DFT results

the rutile modification of TiO2 ((100) film at -1% biaxial strain, space group Pnnm) was studied in r²SCAN+rVV10 (remark: not checked against measurements), where its strain energy relative to the unstrained cell equals 6.3 meV per formula unit and its average in-plane stress σ_avg (> 0 for tension) equals -3.3 GPa.